Computed values

[r2SCAN meta-GGA] PdInSn (space group #186): out-of-plane (c-axis) ρλ product = 16.81 10⁻¹⁶ Ω m²
[DFT-LDA] AlB2-type MgB2 (space group #191): out-of-plane (c-axis) ρλ product = 10.28 10⁻¹⁶ Ω m²
[r2SCAN meta-GGA] LaRu2AsP (space group I4mm): out-of-plane (c-axis) ρλ product = 9.248 10⁻¹⁶ Ω m²
[r2SCAN meta-GGA] LaPtGe3 (space group #107): out-of-plane (c-axis) ρλ product = 42.24 10⁻¹⁶ Ω m²
[r2SCAN meta-GGA] NbTiGe (space group #139), using the NbNiGe cell parameters: out-of-plane (c-axis) ρλ product = 14.40 10⁻¹⁶ Ω m²
[DFT (PBEsol)] Ag5Al (space group #189): out-of-plane (c-axis) ρλ product = 8.674 10⁻¹⁶ Ω m²
[DFT (PBEsol)] SrIn2 (space group #129) (remark: doubtful: two programs disagree under PBEsol): out-of-plane (c-axis) ρλ product = 101.2 10⁻¹⁶ Ω m²
[r2SCAN meta-GGA] Sr2YLaIr (space group #123): out-of-plane (c-axis) ρλ product = 30.09 10⁻¹⁶ Ω m²
[DFT (PBEsol)] Ru2Rh (space group #194): out-of-plane (c-axis) ρλ product = 5.125 10⁻¹⁶ Ω m²
[r2SCAN meta-GGA] LaZn4 (space group #139), using the LaAu4 cell parameters: out-of-plane (c-axis) ρλ product = 16.49 10⁻¹⁶ Ω m²
[r2SCAN meta-GGA] Ti2ZnGa3 (space group R-3m), on the lattice of Zr2ZnGa3: out-of-plane (c-axis) ρλ product = 23.09 10⁻¹⁶ Ω m²
[r2SCAN meta-GGA] Li2Si (space group #166): out-of-plane (c-axis) ρλ product = 65.66 10⁻¹⁶ Ω m²
[r2SCAN meta-GGA] LaCuGe3 (space group #107): out-of-plane (c-axis) ρλ product = 44.13 10⁻¹⁶ Ω m²
[r2SCAN meta-GGA] CaPt2GaSi (space group I4mm): out-of-plane (c-axis) ρλ product = 17.39 10⁻¹⁶ Ω m²
[DFT (PBEsol)] CaRh2GeP (space group #107), using the BaRh2GeP cell parameters: out-of-plane (c-axis) ρλ product = 26.78 10⁻¹⁶ Ω m²
[r2SCAN meta-GGA] VMo (space group P4/mmm), 3 + 3 superlattice: out-of-plane (c-axis) ρλ product = 10.85 10⁻¹⁶ Ω m²
[r2SCAN meta-GGA] Zr2Pd3Ag (space group #99): out-of-plane (c-axis) ρλ product = 26.76 10⁻¹⁶ Ω m²
[DFT (PBEsol)] LaZn2P2 (space group #139), using the LaCu2P2 cell parameters: out-of-plane (c-axis) ρλ product = 7.483 10⁻¹⁶ Ω m²
[r2SCAN meta-GGA] LaRh2GaGe (space group #107): out-of-plane (c-axis) ρλ product = 8.862 10⁻¹⁶ Ω m²
[r2SCAN meta-GGA] LaV2Si2C (space group #123), using the LaMo2Si2C cell parameters: out-of-plane (c-axis) ρλ product = 31.66 10⁻¹⁶ Ω m²
[r2SCAN meta-GGA] Ta2Pd (space group I4/mcm): out-of-plane (c-axis) ρλ product = 9.419 10⁻¹⁶ Ω m²
[DFT (PBEsol)] VMoN (space group P4/nmm): out-of-plane (c-axis) ρλ product = 12.70 10⁻¹⁶ Ω m²
[r2SCAN meta-GGA] ScNiSn (space group #186): out-of-plane (c-axis) ρλ product = 9.049 10⁻¹⁶ Ω m²
[r2SCAN meta-GGA] V2WRh (space group P4/mmm): out-of-plane (c-axis) ρλ product = 10.11 10⁻¹⁶ Ω m²